formula & symmetry & case & experiment & functional & remark & result \\
\hline
LuScNi$_{2}$Sb$_{2}$ & R3m & - & - & DFT (PBEsol) & without LO-TO splitting & ω$_{max}$(Γ) 250 cm^-1 \\
Ta$_{2}$NbMo$_{4}$ & Fmm2 & substitutional W impurity at the Mo site (site 3 of 4), 12.5% W & - & DFT (PBE) & - & DOS near E$_{F}$ (about ±0.4 eV) 0.679 states/eV per atom \\
Bi$_{3}$SbSeTe$_{5}$ & Pm & free-standing 2D crystal, 1 layer & - & r²SCAN+D4 & doubtful & E$_{vac}$ − E$_{VBM}$ 5.47 eV \\
TiPtSe$_{2}$Te$_{2}$ & Pm & free-standing 2D crystal, 2 layers & - & r²SCAN+D3(BJ) & - & DOS near E$_{F}$ (about ±0.2 eV) 0.203 states/eV per atom \\
PtPdSi2 & Pmn21 & (100) surface, 7.1 Å film & - & DFT (PBE) & - & work function 4.83 eV \\
Ba$_{3}$SrF$_{8}$ & Pm-3m & - & - & DFT (PBE) & - & electron effective mass 0.66 m_e \\
β-tin-type InSb & I-4m2 & (100) surface, 11.6 Å film & InSb (zincblende, F-43m): work function 4.8 eV (300 K) & PW91 & - & work function 4.44 eV \\
silicon carbide & P6$_{3}$/mmc & (10-10) slab, 9.9 Å film & - & DFT (PBE) & - & DOS near E$_{F}$ (about ±0.2 eV) 0.414 states/eV per atom \\
β-GaCo & - & (110) slab, 16.3 Å film & - & DFT (PBEsol) & - & work function 4.93 eV \\
Al$_{4}$P$_{3}$As & Cm & (010) slab, 7.9 Å film & - & r2SCAN meta-GGA & - & conduction band minimum below the vacuum level 4.23 eV \\
L12 FePd3 & Pm-3m & (111) surface, 4.5 Å film & - & EAM (force field) & - & E$_{surf}$ 1.57 J/m2 \\
iron & - & (001) slab, about 9 Å thick & - & DFT (PBE) & - & work function 4.69 eV \\
Ca$_{2}$TiMn$_{2}$O$_{8}$ & C2/m & - & - & DFT (PBEsol) & - & formation enthalpy -2.57 eV/atom \\
Hf$_{4}$PtS$_{8}$TeSe & - & free-standing 2D crystal & - & MACE-MPA-0 (machine-learned potential) & - & formation enthalpy -1.19 eV/atom \\
ZnIn2 & I4/mcm & (101) surface, 10.8 Å film & - & DFT (PBE) & - & E$_{surf}$ 0.47 J/m2 \\
TaNbW$_{2}$ & C2/c & (001) slab, 4.6 Å film & - & DFT-LDA & doubtful: it includes the strain energy of another functional's geometry & E$_{surf}$ 3.29 J/m2 \\
IrCoSi$_{2}$ & P2$_{1}$ & - & - & MACE-MPA-0+D3(BJ) (machine-learned potential) & - & shear modulus (VRH average) 124.2 GPa; E$_{VRH}$ 329.4 GPa; ν (Hill average) 0.326; longitudinal wave speed c$_{L}$ in a polycrystal 6.667 km/s; aggregate shear-wave velocity V$_{S}$ 3.389 km/s; Debye characteristic temperature from elastic data 496.8 K \\
rhombohedral graphite (carbon) & - & free-standing 2D crystal, 2 layers & - & rev-vdW-DF2 & - & cleavage energy 0.39 J/m2 \\
La4Y2O9 & C2/m & (001) surface, 8.8 Å film & - & r2SCAN meta-GGA & - & conduction band minimum below the vacuum level 1.14 eV \\
CrWN$_{2}$ & Pmm2 & - & - & DFT-LDA & doubtful & volume per atom 8.9 Å3/atom \\
WSi3C4 & P-43m & - & - & DFT (PBEsol) & - & longitudinal wave speed c$_{L}$ in a polycrystal 7.646 km/s; aggregate shear-wave velocity V$_{S}$ 4.147 km/s; Debye characteristic temperature from elastic data 615.6 K \\
TaB & Cmcm & (001) surface, 7.9 Å film & - & DFT (PBEsol) & - & E$_{surf}$ 3.80 J/m2 \\
CaHfO$_{2}$F$_{2}$ & R3m & - & - & DFT-LDA & - & formation enthalpy -3.91 eV/atom \\
Ga3Se2S & Cm & sheet, 2 layers & - & PBE+D3(BJ) & - & cleavage energy 0.31 J/m2 \\